Formula; Symmetry; Case; Method; Remark; Result
Ti(CH3)Cl* → TiCl* + CH3* step on the Al-terminated (110) facet of γ-TiAl; -; -; harmonic transition-state theory on rev-vdW-DF2; this method missed its lab check on barriers; "lg(k_fwd/s⁻¹) at 200 °C 2.2; lg(k_fwd/s⁻¹) at 300 °C 4.3; lg(k_fwd/s⁻¹) at 400 °C 5.7; lg(k_rev/s⁻¹) at 300 °C, site-normalised, unit coverages 9.3"
TaHCl⁺ formation from gas-phase TaHCl2 (e⁻ + TaHCl2 → TaHCl⁺ + Cl + 2e⁻); -; -; B2GP-PLYP-D3(BJ)//ωB97X-D3(BJ); not checked against measurements; thermochemical threshold at 0 K 12.73 eV
bare Cu(111); -; full inhibitor layer of butanoic acid (bound by nPrCOOH → C4H7O2* + ½ H2), 1.48 nm² cell, 6.1 molecules per nm²; r2SCAN+rVV10; -; "mean O-Cu bond length to the surface 2.04 angstrom; Bader charge of the largest adsorbed moiety of a molecule, averaged over the molecules -0.65 e; inhibitor-induced change in the dipole moment of the cell, relative to the uninhibited surface, positive if its positive end points away from the surface 1.12 e Å"
interstitial atom of Cl sitting inside the free-standing BiOCl monolayer; -; -; hybrid DFT (HSE06); "the same atoms are lower as another defect; not checked against measurements"; formation energy of the neutral defect relative to gas-phase Cl2 4.60 eV
single Ti atom on freestanding 1T-PtS2 monolayer with one S vacancy in the top S layer; -; -; HSE06+rVV10 on r2SCAN+rVV10 geometries; "not checked against measurements; the top is a crossing of two electronic states; a trap on the path costs more to leave; from below, a trap on the path costs more to leave; assumes that the spin changes freely"; "ΔE‡ for downward passage through the sheet, relative to the landing site on the upper face 2.29 eV; penetration barrier from below, relative to the landing site 0.65 eV"
amorphous indium-zinc oxide (5:1 In:Zn); -; "O atom (neighbours In at 2.03 Å (which has 5 O), In at 2.03 Å (3 O), In at 2.12 Å (5 O); 2.92 Å from the defect) at an O vacancy holding one H (charge +1; as H on metal; the missing O was bonded to 1 In and 2 Zn; nearest metals In at 1.8 Å, Zn at 2.1 Å, Zn at 2.7 Å, In at 3.6 Å and In at 3.6 Å)"; HSE06 on r2SCAN geometries; "such values missed their lab check; a learned potential made the glass"; "NQCC C_Q for ¹⁷O 6.07 MHz; quadrupole asymmetry parameter η 0.31"
SiCH3* dissociation to CH3* and Si* on CoSi(100) with mixed Co/Si termination; -; -; harmonic transition-state theory on r2SCAN+rVV10//rev-vdW-DF2; "the same calculation in rev-vdW-DF2 missed its lab check on barriers; the slab's lower magnetic state isn't used"; "lg(k_fwd/s⁻¹) at 200 °C 1.5; lg(k_fwd/s⁻¹) at 300 °C 3.4; lg(k_fwd/s⁻¹) at 400 °C 4.8; lg(k_rev/s⁻¹) at 300 °C, site-normalised, unit coverages 5.8"
conversion of surface-bound Zn(C2H5) and MoO2Br2 into surface-bound Zn(C2H5)Br and MoO2Br on Mo(110); -; -; harmonic transition-state theory on r2SCAN+rVV10//rev-vdW-DF2; "the same calculation in rev-vdW-DF2 missed its lab check on barriers; only an estimate, as no saddle converged; a reactant or product has no intact minimum"; "base-10 logarithm of the per-site forward rate constant in s⁻¹ at 200 °C and unit coverages -2.0; base-10 logarithm of the per-site forward rate constant in s⁻¹ at 300 °C and unit coverages 0.4; base-10 logarithm of the per-site forward rate constant in s⁻¹ at 400 °C and unit coverages 2.1"
ferroelectric TaLiO3; -; lithium-site tungsten; DFT (r2SCAN); -; "dNN(W–O) at q = +2 2.09 angstrom; displacement of W from the lattice site in charge state +2 0.22 angstrom; dNN(W–O) at q = +1 2.12 angstrom; displacement of W from the lattice site in charge state +1 0.40 angstrom; dNN(W–O) at q = -1 2.16 angstrom; displacement of W from the lattice site in charge state -1 0.47 angstrom"
α-quartz SiO2; P3_221; germanium-germanium pair (Ge_Si–Ge_Si), charge -1, spin 1/2, about C1 symmetry, nucleus: O with 2 Ge at 1.72 to 1.92 Å, 1.92 Å from the atom with the most spin; hybrid DFT (HSE06); "this charge is never the stable one; the sign means little, as η is near 1"; "e²qQ/h for ¹⁷O 6.04 MHz; η 0.95"
polar orthorhombic (Pca21) Hf0.5Zr0.5O2; -; stress-free, one quasi-random Hf16Zr16O64 cell; hybrid DFT (HSE06); not checked against measurements; "B_VRH 216 GPa; polycrystalline shear modulus in the Hill approximation 115 GPa"
gas-phase reaction Ru(C2H5)Cp(CO) + SiH(OSiH3)3 → RuH(Si(OSiH3)3)(C2H5)Cp(CO); -; "second reactant: a molecular model of a hydride; surface modeled: silica"; transition-state theory with Eckart tunneling on ωB97M-V//ωB97X-D3(BJ); not checked against measurements; "log10(k∞/cm³ molecule⁻¹ s⁻¹) at 100 °C -20.5; log10(k∞/cm³ molecule⁻¹ s⁻¹) at 200 °C -19.5; log10(k∞/cm³ molecule⁻¹ s⁻¹) at 300 °C -18.8; log10(k∞/cm³ molecule⁻¹ s⁻¹) at 400 °C -18.3"